DFT results

step CH₃CH(CH₃)OH* → CH₃CH(CH₂)OH* + H* on DMPD-precovered Ru(0001) (1.3 DMPD/nm²), 1.59 nm² cell, dmpd: 2,4-dimethylpentadienyl; r2SCAN+rVV10//rev-vdW-DF2 (remark: the same calculation in rev-vdW-DF2 missed its lab check on clean surfaces' barriers; the clean surface's cell may differ in width); energy of the transition state less that on the clean surface, both relative to the gas 0.23 eV
reaction HCl* → Cl* + H* on Ru/Si-terminated CsCl-type RuSi(110) precovered with 6.2 P per nm², cell cross-section 0.97 nm^2; RPBE//rev-vdW-DF2 (remark: it binds differently on the clean surface); energy of the transition state less that on the clean surface, both relative to the gas 0.21 eV
the reaction CoH(PF3)4* → CoH(PF3)3* + PF3* on Co/Si-terminated CoSi(100) precovered with 6.4 Cl per nm², 1.56 nm² cell; RPBE//rev-vdW-DF2 (remark: the clean surface's value is doubtful); energy of the transition state less that on the clean surface, both relative to the gas 0.58 eV
reaction Ir(CH2CHCHCH2)(Cp)* → Ir(CH2CHCHCH2)* + (Cp)* on Ir(211) precovered with 7.7 NH per nm², cell cross-section 1.82 nm^2; optB88-vdW//rev-vdW-DF2 (remark: the same calculation in rev-vdW-DF2 missed its lab check on clean surfaces' barriers; the clean surface was searched harder than the layer; the clean surface's value is doubtful); energy of the transition state less that on the clean surface, both relative to the gas 3.69 eV
the reaction CH3CH(CH3)OH* → CH3CH(CH2)OH* + H* on Mo(110) precovered with 10.7 CO per nm², 1.12 nm² cell; r2SCAN+rVV10//rev-vdW-DF2 (remark: the same calculation in rev-vdW-DF2 missed its lab check on clean surfaces' barriers; it binds differently on the clean surface); energy of the transition state less that on the clean surface, both relative to the gas 1.00 eV
chlorine transfer to the surface (Ti(CH₃)Cl₃* → Ti(CH₃)Cl₂* + Cl*) on Si-terminated C54-TiSi₂(111) with an initial Ti adatom density of 17.6 nm⁻², cell cross-section 1.36 nm^2; optB88-vdW//rev-vdW-DF2 (remark: the same calculation in rev-vdW-DF2 missed its lab check on clean surfaces' barriers; the program warned about an electronic state; the clean surface's value is doubtful); energy of the transition state less that on the clean surface, both relative to the gas -4.99 eV
reaction SiCl* + H* → HCl* + Si* on Si-terminated tetragonal WSi2(112) precovered with 14.5 O per nm², cell cross-section 1.24 nm^2; rev-vdW-DF2 (remark: this method missed its lab check on clean surfaces' barriers; the layer has a lower arrangement that the search missed; the barrier may be too high, as the path starts above the reactants' lowest state; the surface itself rearranges; the layer rearranges into a higher form than its reference, and a lower one may exist; may include a further rebuilding of the surface; the clean surface was searched harder than the layer); energy of the transition state less that on the clean surface, both relative to the gas 1.72 eV
fragmentation of surface-bound SiH₃N(CH₃)₂ into N(CH₃)₂ and SiH₃ adsorbates on Si-terminated TaSi₂(101̄2) after preadsorption of 6.5 × 10¹⁴ I atoms/cm², cell cross-section 1.53 nm^2; r2SCAN+rVV10//rev-vdW-DF2 (remark: the same calculation in rev-vdW-DF2 missed its lab check on clean surfaces' barriers; the surface itself rearranges; the layer rearranges into a higher form than its reference, and a lower one may exist; the search may have missed a lower arrangement of the layer; it binds differently on the clean surface); energy of the transition state less that on the clean surface, both relative to the gas 4.10 eV
reaction Ni(CH2CHCH2)(Cp)* → Ni(Cp)* + CH2CHCH2* on Al/Ni-terminated NiAl(110) precovered with 5.3 CH3 per nm², cell cross-section 0.94 nm^2; r2SCAN+rVV10//rev-vdW-DF2 (remark: the same calculation in rev-vdW-DF2 missed its lab check on clean surfaces' barriers; DFT didn't follow the whole path; the clean surface's value is doubtful; it binds differently on the clean surface); energy of the transition state less that on the clean surface, both relative to the gas -0.08 eV
reaction TiCpCl3* → Ti(cyclo[CCHCHCHCH])Cl3* + H* on Al-terminated Al3Ti(110) precovered with 17.1 H per nm², cell cross-section 1.4 nm^2; r2SCAN+rVV10//rev-vdW-DF2 (remark: the same calculation in rev-vdW-DF2 missed its lab check on clean surfaces' barriers; the surface itself rearranges; the layer rearranges into a higher form than its reference, and a lower one may exist; the search may have missed a lower arrangement of the layer); energy of the transition state less that on the clean surface, both relative to the gas 0.03 eV
elementary step SiHCl₃* → SiHCl₂* + Cl* on the F-precovered (10.1 per nm²) Si-terminated RhSi(011) surface of MnP type, axes b < a < c, cell cross-section 1.58 nm^2; optB88-vdW//rev-vdW-DF2 (remark: the same calculation in rev-vdW-DF2 missed its lab check on clean surfaces' barriers; the layer has a lower arrangement that the search missed; the surface itself rearranges; counts from the reactant's rearranged layer; the top may be too high, as its layer is in a higher form than the reactant's; may include a further rebuilding of the surface; the clean surface's value is doubtful; it binds differently on the clean surface); energy of the transition state less that on the clean surface, both relative to the gas 1.77 eV
surface reaction HF(a) → F(a) + H(a) over Al-terminated Al₃Ta(110) precovered by F at 17.2 per nm², cell cross-section 1.4 nm^2; optB88-vdW//rev-vdW-DF2 (remark: the same calculation in rev-vdW-DF2 missed its lab check on clean surfaces' barriers; the layer has a lower arrangement that the search missed; the surface itself rearranges; counts from the reactant's rearranged layer; the top may be too high, as its layer is in a higher form than the reactant's; may include a further rebuilding of the surface; the layer is metastable; it binds differently on the clean surface); energy of the transition state less that on the clean surface, both relative to the gas 0.76 eV
SiH₂I₂* dissociation to SiHI₂* + H* on the (111) face of Si-terminated CoSi₂ carrying 3.4 acetylacetonate per nm², 1.49 nm² cell, acac: acetylacetonate; r2SCAN+rVV10//rev-vdW-DF2 (remark: the same calculation in rev-vdW-DF2 missed its lab check on clean surfaces' barriers; the layer has a lower arrangement that the search missed; the surface itself rearranges; counts from the reactant's rearranged layer; the top may be too high, as its layer is in a higher form than the reactant's; the clean surface's cell may differ in width; the clean surface's value is doubtful); energy of the transition state less that on the clean surface, both relative to the gas 2.13 eV
reaction Rh(hfac)(CO)₂* → Rh(CF₃C(O)CC(CF₃)O)(CO)₂* + H* on Rh(111) precovered with 10.2 Si per nm², 1.57 nm² cell, hfac: hexafluoroacetylacetonate; RPBE//rev-vdW-DF2 (remark: the barrier may be too high, as the path starts above the reactants' lowest state; the surface itself rearranges; it binds differently on the clean surface); energy of the transition state less that on the clean surface, both relative to the gas -1.18 eV
reaction MoO₂Br₂* + Si* -> MoO₂Br* + SiBr* on silicon-terminated tetragonal MoSi₂(112) precovered with 16.9 Si/nm², cell cross-section 1.24 nm^2; optB88-vdW//rev-vdW-DF2 (remark: the same calculation in rev-vdW-DF2 missed its lab check on clean surfaces' barriers; the layer has a lower arrangement that the search missed; the surface itself rearranges; the clean surface was searched harder than the layer); energy of the transition state less that on the clean surface, both relative to the gas -0.02 eV
dissociation of adsorbed CH₂C(CH₂)N into adsorbed CH₂CN and CH₂ on the Si-terminated NiSi₂(111) surface precovered with 15.6 silicon atoms per nm², cell cross-section 1.15 nm^2; rev-vdW-DF2 (remark: this method missed its lab check on clean surfaces' barriers; the surface itself rearranges; the barrier may be too low, as DFT didn't follow the whole path); energy of the transition state less that on the clean surface, both relative to the gas 0.36 eV
elementary step Cu(dmap)2* → Cu(CH₃N(CH₃)CH₂C(CH₃)O)(dmap)* + H* over Al-terminated θ-phase CuAl₂(001) carrying 2.7 C₂H₅ nm⁻², 1.83 nm² cell, dmap: 1-dimethylamino-2-propoxide; rev-vdW-DF2 (remark: this method missed its lab check on clean surfaces' barriers; the clean surface was searched harder than the layer; further bonds break past the saddle); energy of the transition state less that on the clean surface, both relative to the gas 0.14 eV
reaction Pt(CH3)3(Cp)* → Pt(CH3)2(Cp)* + CH3* on Si-terminated PtSi(011) (axes b < a < c) precovered with 15.8 Si per nm², cell cross-section 1.58 nm^2; RPBE//rev-vdW-DF2 (remark: the surface itself rearranges; the search may have missed a lower arrangement of the layer; it binds differently on the clean surface); energy of the transition state less that on the clean surface, both relative to the gas 0.36 eV
reaction Al(CH3)3* → Al(CH3)2* + CH3* on Al/Sc-terminated Al3Sc(111) precovered with 2.5 Me-amd per nm², 2.03 nm² cell, Me-amd: N,N'-dimethylacetamidinate; r2SCAN+rVV10//rev-vdW-DF2 (remark: the same calculation in rev-vdW-DF2 missed its lab check on clean surfaces' barriers; the barrier may be too high, as the path starts above the reactants' lowest state; the surface itself rearranges; the layer rearranges into a higher form than its reference, and a lower one may exist; the clean surface's cell may differ in width); energy of the transition state less that on the clean surface, both relative to the gas 0.70 eV
reaction Ni(CH2CHCH2)(Cp)* → Ni(CH2CCH2)(Cp)* + H* on Ni-terminated δ-Ni2Si(100) (axes b < a < c) precovered with 5.7 CH3 per nm², cell cross-section 1.05 nm^2; r2SCAN+rVV10//rev-vdW-DF2 (remark: the same calculation in rev-vdW-DF2 missed its lab check on clean surfaces' barriers; the layer rearranges into a higher form than its reference, and a lower one may exist; it binds differently on the clean surface); energy of the transition state less that on the clean surface, both relative to the gas 2.08 eV
the reaction Ru(acac)3* → Ru(acac)2* + acac* on Al-terminated RuAl(100) precovered with 22.3 Ru per nm², 1.61 nm² cell, acac: acetylacetonate; RPBE//rev-vdW-DF2 (remark: the barrier may be too high, as the path starts above the reactants' lowest state; the search may have missed a lower arrangement of the layer; the clean surface's value is doubtful; only an estimate, as no saddle converged; it binds differently on the clean surface); energy of the transition state less that on the clean surface, both relative to the gas -2.92 eV
reaction TiCpCl3* → TiCpCl2* + Cl* on Al-terminated γ-TiAl(110) precovered with 6.6 H per nm², cell cross-section 1.37 nm^2; RPBE//rev-vdW-DF2 (remark: counts from the reactant's rearranged layer; the top may be too high, as its layer is in a higher form than the reactant's; it binds differently on the clean surface; the clean surface's value is doubtful); energy of the transition state less that on the clean surface, both relative to the gas -0.67 eV
reaction SiHCl3* → SiHCl2* + Cl* on Si-terminated IrSi(011) (axes b < a < c) precovered with 7.6 Cl per nm², cell cross-section 1.57 nm^2; optB88-vdW//rev-vdW-DF2 (remark: the same calculation in rev-vdW-DF2 missed its lab check on clean surfaces' barriers; the layer rearranges into a higher form than its reference, and a lower one may exist; the clean surface's value is doubtful); energy of the transition state less that on the clean surface, both relative to the gas 1.89 eV
reaction HCl* → Cl* + H* on Al/Co-terminated CoAl(110) precovered with 7.7 Cl per nm², cell cross-section 0.91 nm^2; r2SCAN+rVV10//rev-vdW-DF2 (remark: the same calculation in rev-vdW-DF2 missed its lab check on clean surfaces' barriers; the saddle is mainly another motion than the bond's breaking; the slab's lower magnetic state isn't used; the clean surface's value is doubtful); energy of the transition state less that on the clean surface, both relative to the gas 0.47 eV